{"compound": "reaction Ti(CH3)2Cp2(g) + 31/3 SiH2Cl2(g) → TiSi2(s) + 25/3 SiCl2(g) + 6 C2H4(g) + 13/3 H2(g) + 4 HCl(g)", "method": "ωB97M(2) with measured sublimation enthalpies and rev-vdW-DF2's formation energy of the solid", "remark": "the same calculation in ωB97M-V missed its lab check", "heat of reaction at 298 K (ΔH) [eV]": 16.58}
{"compound": "amorphous oxide of In and Ga in the atomic ratio 3:1", "system": "O atom (bonded to 3 In; 3.29 Å from the defect) at an O vacancy (charge +2; the missing O was bonded to 2 In and 1 Ga; nearest metals Ga at 2.1 Å, In at 2.5 Å, In at 2.7 Å, In at 3.1 Å and In at 3.2 Å)", "method": "HSE06 on r2SCAN geometries", "remark": "such values missed their lab check; a learned potential made the glass", "¹⁷O quadrupolar coupling constant C_Q [MHz]": 3.11}
{"compound": "freestanding ZrO2 membrane with (111) faces and 6 cation layers, derived from the polar oIII polymorph (Pca2_1)", "system": "polar axis c, with 1 × (OH⁻ added on the positive face and H⁺ added on the negative face), doped with 1 Ti for Zr per 46 Å² cell, dopants in the middle layers", "method": "LDA on r2SCAN+rVV10 geometries", "remark": "not checked against measurements; sensitive to the arrangement of H; its sign can depend on which middle layer the dopants took", "vacuum-level step change ΔΔE_vac (doped minus undoped, positive minus negative side of the polarisation) [eV]": 0.00}
{"compound": "the reaction AlH2(EtCp)* → AlH2* + (EtCp)* on Al-terminated Ni2Al3(10-11)", "method": "harmonic transition-state theory on RPBE//rev-vdW-DF2", "base-10 logarithm of the per-site reverse rate constant in s⁻¹ at 300 °C and unit coverages": 4.6, "log10 of the reactive uptake coefficient per gas-surface collision at T = 300 °C": -0.4}
{"compound": "zircon-type ZrSiO4", "system": "interstitial hydrogen adjacent to fluorine at the oxygen position (H(i)–F(O)), charge -1, spin 1/2, about C1 symmetry, nucleus: Zr with 7 O at 2.19 to 2.35 Å and 1 F at 2.30 Å, with the most spin", "method": "DD-PBE0 on HSE06 geometries", "local spin population from Voronoi analysis [electrons]": 0.705}
{"compound": "initially bare α-quartz SiO2(0001), closed by siloxane bridges, after replacing 0.7 O per nm² by S", "system": "reaction O(surface) + 1/2 S2(g) → S(surface) + 1/2 O2(g), 1.44 nm² cell", "method": "RPBE//r2SCAN+rVV10", "remark": "not checked against measurements", "mean reaction energy between zero coverage and this coverage [eV]": 3.24}
{"compound": "zinc-blende GaP", "space_group": "F-43m", "system": "zirconium at the gallium position (Zr(Ga)), net spin 1 μB at charge 0 and 2 μB at charge -1", "method": "HISS", "remark": "this method missed its lab check", "(1-/0) acceptor level above the valence band [eV]": 2.25, "(1-/0) acceptor level below the conduction band [eV]": 0.29}
{"compound": "(10-10) surface of fluorinated wurtzite-type ZnO, 11.9 F atoms/nm²", "system": "ligand transfer F* + AlCl(CH3)2 → CH3* + AlFCl(CH3), which hands CH3 to a top Zn atom (originally bonded to 4 F and 1 O), 1.34 nm² cell", "method": "rev-vdW-DF2//r2SCAN+rVV10", "remark": "not checked against measurements; the surface is metastable, as it has a lower form", "energy of the deepest well located, relative to the separated reactants [eV]": -2.42, "ΔE_reaction, most strongly bound state found to noninteracting products [eV]": 2.00}
{"compound": "amorphous Ga-Zn oxide (Ga:Zn = 5:1)", "system": "Ga atom (bonded to 4 O at 1.80 to 1.90 Å) (the higher in coupling of 2 such), defect-free, quenched sample 3", "method": "r2SCAN with semicore states", "remark": "such values missed their lab check; a learned potential made the glass", "C_Q(⁷¹Ga) [MHz]": 18.8}
{"compound": "Al(CH3)2Cp adsorbed on Al/Ru-terminated RuAl(110)", "method": "rev-vdW-DF2", "remark": "this method missed its lab check; an adsorbate's ring lies on the surface, and has nearly left its metal; some starts fell apart, so it may be short-lived", "formation energy (against Al(CH3)2Cp(g)) [eV]": -3.04, "formation energy with Al(s), CH4(g) and H2(g) as reference states [eV]": 4.00}
{"compound": "bare Ru(0001)", "system": "N atom (bonded to 2 C and Zr) of intact adsorbed ZrCp(NMe2)3, coverage 0.99 per nm²", "method": "r2SCAN ΔSCF on r2SCAN+rVV10 geometries", "remark": "not checked against measurements; partly dissociated, with a bond stretched by over 18%", "initial-state part of the N 1s shift (relative to N bonded to 2 C and Zr in gaseous ZrCp(NMe2)3, a mean over 3 such atoms, after adding the adsorbate-free surface's work function) [eV]": 1.85}
{"compound": "In-Ga-Zn oxide (amorphous, 1:4:1 metal atomic ratio)", "system": "In atom (with a share of the trapped electrons; neighbours O at 2.23, 2.24, 2.28, 2.36 and 2.45 Å; nearest metal Zn at 2.61 Å; 3.31 Å from the defect) at interstitial H (charge -1; as a hydroxyl; nearest metals Ga at 2.3 Å, Ga at 2.5 Å, Ga at 2.5 Å, Ga at 2.9 Å and In at 3.3 Å)", "method": "HSE06 ΔSCF on r2SCAN geometries", "remark": "not checked against measurements; a learned potential made the glass; metals trap two of the electrons, and in HSE06 such forms are almost never as stable as charge +1; includes a lasting rearrangement of the glass; without the cell's charged background, about 0.2 eV higher per unit of positive charge", "In 3d XPS binding energy shift vs. the mean over In atoms in the defect-free film [eV]": -0.87}